Calculated properties

cubic Al1 S8 Ti4 (No. 216) / r2SCAN / formation enthalpy -1.5 eV per atom
rhombohedral Mg1 Ni1 O12 P3 Ti1 (No. 161) / r2SCAN+U / average QTAIM atomic volume of Mg 5.2 Å3 / average QTAIM atomic volume of Ni 7.8 Å3 / average QTAIM atomic volume of Ti 6.8 Å3 / average QTAIM atomic volume of P 2.8 Å3 / average QTAIM atomic volume of O 15.2 Å3
orthorhombic Ca1 Ga5 (No. 71) / r2SCAN / volume 20 A^3/atom
orthorhombic Ca5 Cr1 N5 (No. 57) / r2SCAN / electron effective mass 5.50 mₑ
monoclinic Au2 Ni1 Pd6 (No. 12) / r2SCAN / magnetic moment per atom 0.3 μ_B/atom
monoclinic Ca2 Ga1 Mg3 (No. 8) / r2SCAN / reflectance dip wavelength 520 nm / reflectivity at the dip wavelength 62 %
BaRu2Ga3 (Cmcm) / r2SCAN / Ba-5d N(EF) per eV per Ba atom 0.42 / Ru-4d N(EF) per eV per Ru atom 0.91 / Ga-4s N(EF) per eV per Ga atom 0.022 / Ga-4p N(EF) per eV per Ga atom 0.26
orthorhombic Al3 Au4 Ca2 (No. 64) / r2SCAN / interband contribution to ε2 at 3 eV 6.7 / interband contribution to ε2 at 5 eV 5.0